{"compound": "dication [Pd(C3H4N2)(H2O)3]²⁺ in water", "system": "square planar, singlet, ligand bound by 1 ring N, protonated at ring N; ligand, in any protonation state: pyrazole", "method": "B3LYP-D4/C-PCM with no outer waters", "O–H bond length for the most positively charged H [Å]": 0.976, "ZPE [kJ mol⁻¹]": 396.3, "palladium coordination number (CN)": 4}
{"compound": "dication [Ru(C2HO4)(H2O)5]²⁺ in water", "system": "octahedral, doublet, ligand bound by 1 carboxyl O, protonated at carboxyl O; ligand, in any protonation state: oxalate", "method": "B3LYP-D4/C-PCM with no outer waters", "O–H bond length for the most positively charged H [Å]": 0.975, "ZPE [kJ mol⁻¹]": 440.0, "ruthenium coordination number (CN)": 6}